formula	space group	case	method	result
CaSiTeO6	P312	temperature: 300	r2SCAN	maximum directional lattice thermal conductivity at 300 K from the Boltzmann transport equation with r2SCAN 17.72 W/m·K; isotope-pure κph at T = 300 K, averaged over directions (BTE, r2SCAN) 14.20 W/m·K; τ_4ph⁻¹/τ_tot⁻¹ for heat-carrying modes (r2SCAN-BTE, T = 300 K) 3.0 %; phonon MFP at 50% of cumulative κL at 300 K from the Boltzmann transport equation with r2SCAN 45.9 nm; aa component of the lattice thermal conductivity tensor at 300 K (BTE with r2SCAN force constants) 17.72 W/m·K; lattice contribution to the thermal conductivity along b at 300 K (Boltzmann transport, r2SCAN meta-GGA) 17.72 W/m·K
In3AsSe6	P-1	-	r2SCAN+rVV10	maximum directional lattice thermal conductivity at 300 K from the Boltzmann transport equation with r2SCAN 1.34 W/m·K
MgZnTeSe	R3m	-	r2SCAN+rVV10	maximum directional lattice thermal conductivity at 300 K from the Boltzmann transport equation with r2SCAN 14.97 W/m·K
CsNdCdTe3	Cmcm	-	r2SCAN+rVV10	maximum directional lattice thermal conductivity at 300 K from the Boltzmann transport equation with r2SCAN 1.41 W/m·K
FeSbTe	P21/c	-	r2SCAN+rVV10	maximum directional lattice thermal conductivity at 300 K from the Boltzmann transport equation with r2SCAN 18.61 W/m·K
Mg2ZnTe3	Cc	-	r2SCAN	maximum directional lattice thermal conductivity at 300 K from the Boltzmann transport equation with r2SCAN 11.39 W/m·K; bulk-normalised phonon thermal conductivity κph/κph,bulk at grain size d = 50 nm and T = 300 K (r2SCAN) 29.1 %
AgZn2InS4	Pmn21	temperature: 300	r2SCAN	maximum directional lattice thermal conductivity at 300 K from the Boltzmann transport equation with r2SCAN 4.04 W/m·K; isotope-pure κph at T = 300 K, averaged over directions (BTE, r2SCAN) 3.85 W/m·K; τ_4ph⁻¹/τ_tot⁻¹ for heat-carrying modes (r2SCAN-BTE, T = 300 K) 26.9 %; phonon MFP at 50% of cumulative κL at 300 K from the Boltzmann transport equation with r2SCAN 124.2 nm; aa component of the lattice thermal conductivity tensor at 300 K (BTE with r2SCAN force constants) 3.90 W/m·K; lattice contribution to the thermal conductivity along b at 300 K (Boltzmann transport, r2SCAN meta-GGA) 3.50 W/m·K
NaCl-type BaPo	-	-	r2SCAN+rVV10	maximum directional lattice thermal conductivity at 300 K from the Boltzmann transport equation with r2SCAN 6.48 W/m·K
Er7IrI12	R-3	-	r2SCAN	maximum directional lattice thermal conductivity at 300 K from the Boltzmann transport equation with r2SCAN 0.65 W/m·K
monoclinic HfO2	P21/c	-	r2SCAN	maximum directional lattice thermal conductivity at 300 K from the Boltzmann transport equation with r2SCAN 13.83 W/m·K; κL(isotopically pure)/κL(natural) − 1 (r2SCAN, 300 K) 0.37 %
Lu2SeS2	Immm	-	r2SCAN+rVV10	maximum directional lattice thermal conductivity at 300 K from the Boltzmann transport equation with r2SCAN 8.66 W/m·K
LaYO2(O2)	Cm	-	r2SCAN	maximum directional lattice thermal conductivity at 300 K from the Boltzmann transport equation with r2SCAN 9.36 W/m·K; κL(isotopically pure)/κL(natural) − 1 (r2SCAN, 300 K) 0.03 %